First-principles data

1. half-Heusler TbNiSb (F-43m): r2SCAN powder d 175 pm/V, largest d with pump and harmonic polarised alike 239 pm/V, refractive index 4.116, Miller ratio 0.043 pm/V
2. TiCr5Ga2 (P-4m2), for T = 600 K: r2SCAN cubic forces at classical thermal displacements percent of harmonic 20, four phonon percent of heat carrying phonons scattering 21, tunnelling percent of conductivity 5
3. orthorhombic dibarium silicate: r2SCAN mean linear thermal expansion (100 K) 11.5 ppm/K, mean linear thermal expansion (200 K) 14.2 ppm/K, mean linear thermal expansion (300 K) 15.1 ppm/K, mean linear thermal expansion (400 K) 15.6 ppm/K, mean linear thermal expansion (500 K) 15.9 ppm/K
4. Ba3GeS5 (Pnma), n-type conduction: r2SCAN with spin–orbit coupling Seebeck coefficient at 900 K (doping 1e+18 per cm³) -679 μV/K, Seebeck coefficient at 900 K (doping 1e+19 per cm³) -481 μV/K, Seebeck coefficient at 900 K (doping 1e+20 per cm³) -285 μV/K, Seebeck coefficient at 900 K (doping 1e+21 per cm³) -101 μV/K